Computed values

GGA-PBEsol predicts that TiNbN2 in I4_1/amd, tetragonal has an average DOS within approximately ±0.2 eV of the Fermi level of 0.451 states/eV per atom. GGA-PBEsol predicts that TiMo3N2 in Imm2, orthorhombic has an average DOS within approximately ±0.2 eV of the Fermi level of 0.382 states/eV per atom, an isotropic shear modulus μ (Hill approximation) of 156.1 GPa and a Young's modulus (Voigt–Reuss–Hill average) of 396.4 GPa. optB86b-vdW gives the (100) surface of WMoIn2As2 in C2/m (9.3 Å film) an average DOS within approximately ±0.2 eV of the Fermi level of 0.750 states/eV per atom. GGA-PBEsol gives a Cu3Au-type La3In(111) slab (14.7-Å-thick slab) an average DOS within approximately ±0.2 eV of the Fermi level of 1.350 states/eV per atom. GGA-PBE gives the (001) surface of FeB-type TiSi in Pnma (7.5 Å film) an average DOS within approximately ±0.2 eV of the Fermi level of 1.076 states/eV per atom. GGA-PBE gives a face-centered cubic aluminium(110) slab (12.8-Å-thick slab) (remark: doubtful) an average DOS within approximately ±0.2 eV of the Fermi level of 0.432 states/eV per atom. GGA-PBEsol predicts that hcp Ru in P63/mmc has an average DOS within approximately ±0.2 eV of the Fermi level of 0.816 states/eV per atom and an average vF of 6.461 10⁵ m/s. LDA gives a (0001) film of TaSi2 (about 9 Å thick) an average DOS within approximately ±0.2 eV of the Fermi level of 0.774 states/eV per atom. r²SCAN gives an AlBNP(010) slab in Cm, monoclinic (4.6-Å-thick slab) an average DOS within approximately ±0.2 eV of the Fermi level of 0.298 states/eV per atom. GGA-PBE predicts that body-centered cubic columbium has an average DOS within approximately ±0.2 eV of the Fermi level of 1.542 states/eV per atom and an average vF of 5.521 10⁵ m/s. PBE+D3(BJ) predicts that an atomically thin sheet of TaSSe in P2_1/m, monoclinic (N = 5 layers) has an average DOS within approximately ±0.2 eV of the Fermi level of 0.478 states/eV per atom. LDA gives a TiWCN(11-20) slab in P3m1, trigonal (4.3-Å-thick slab) an average DOS within approximately ±0.2 eV of the Fermi level of 0.647 states/eV per atom. LDA (VWN)+SOC predicts that a (001) surface slab of VNi2 (thickness ≈ 8 Å, Pt substituted for the outermost Ni) has an average DOS within approximately ±0.2 eV of the Fermi level of 1.030 states/eV per atom. GGA-PBEsol predicts that a ZrTiN2(10-10) slab in R-3m, rhombohedral (5.4-Å-thick slab) has an average DOS within approximately ±0.2 eV of the Fermi level of 0.558 states/eV per atom. GGA-PBEsol predicts that a TiVGe4(110) slab in F222, orthorhombic (4.2-Å-thick slab) has an average DOS within approximately ±0.2 eV of the Fermi level of 0.559 states/eV per atom. PBEsol+U gives the (11-20) surface of TiO in P-6m2 (5.6 Å film) an average DOS within approximately ±0.2 eV of the Fermi level of 0.831 states/eV per atom. GGA-PBEsol gives the (100) surface of Ti2GeSi3 in C2 (4.2 Å film) an average DOS within approximately ±0.2 eV of the Fermi level of 0.650 states/eV per atom. WC predicts that the (111) surface of fluorite-type CoSi2 in Fm-3m (15.3 Å film) has an average DOS within approximately ±0.2 eV of the Fermi level of 0.467 states/eV per atom. optB88-vdW gives NbMoS4 in Cm an average DOS within approximately ±0.2 eV of the Fermi level of 0.494 states/eV per atom. GGA-PBE predicts that a D022 niobium trialuminide(100) slab (3.8-Å-thick slab) has an average DOS within approximately ±0.2 eV of the Fermi level of 0.959 states/eV per atom. Experiment gives MnGaGe (P4/nmm) an ordered moment of 1.66 μB (Cu2Sb type, for Mn, M(I) site). GGA-PBEsol predicts that MnGaGe in P4/nmm has an average DOS within approximately ±0.2 eV of the Fermi level of 0.597 states/eV per atom, a spin polarization ratio near the Fermi energy of -4.88 % and a largest on-site spin moment of 2.128 μB. LDA gives the (110) surface of Ti2NbN3 in I4/mmm (6.4 Å film) an average DOS within approximately ±0.2 eV of the Fermi level of 0.463 states/eV per atom. GGA-PBE gives a L12 Ni3Pd(111) slab (8.4-Å-thick slab) an average DOS within approximately ±0.2 eV of the Fermi level of 1.819 states/eV per atom, a spin polarization ratio near the Fermi energy of -82.65 % and a largest on-site spin moment of 0.802 μB. GGA-PBEsol predicts that the (100) surface of BaAl4 in I4/mmm (4.5 Å film) (remark: doubtful) has an average DOS within approximately ±0.2 eV of the Fermi level of 0.712 states/eV per atom. r²SCAN gives a Co3Al8(100) slab in C2/m, monoclinic (12.1-Å-thick slab) an average DOS within approximately ±0.2 eV of the Fermi level of 0.340 states/eV per atom. WC predicts that a metallic rhodium(111) slab in Fm-3m, cubic (6.6-Å-thick slab) has an average DOS within approximately ±0.2 eV of the Fermi level of 1.737 states/eV per atom. LDA gives the (111) surface of HgAg3 in Pm-3m (7.1 Å film) an average DOS within approximately ±0.2 eV of the Fermi level of 0.275 states/eV per atom. r2SCAN+SOC predicts that the (110) surface of RuPdZnPb in P4mm (4.6 Å film) (remark: doubtful) has an average DOS within approximately ±0.2 eV of the Fermi level of 0.420 states/eV per atom. RPBE predicts that the (110) surface of HfNbC2 in P4/mmm (9.1 Å film) has an average DOS within approximately ±0.2 eV of the Fermi level of 0.237 states/eV per atom. LDA predicts that a (11-20) surface slab of barium silicide (thickness ≈ 10 Å, La substituted for the outermost Ba) has an average DOS within approximately ±0.2 eV of the Fermi level of 0.457 states/eV per atom. GGA-PBE predicts that a molybdenum monophosphide(11-20) slab in P-6m2, hexagonal (9.7-Å-thick slab) has an average DOS within approximately ±0.2 eV of the Fermi level of 0.911 states/eV per atom. GGA-PBEsol predicts that a LaAuAl3(100) slab in I4mm, tetragonal (8.8-Å-thick slab) has an average DOS within approximately ±0.2 eV of the Fermi level of 0.650 states/eV per atom.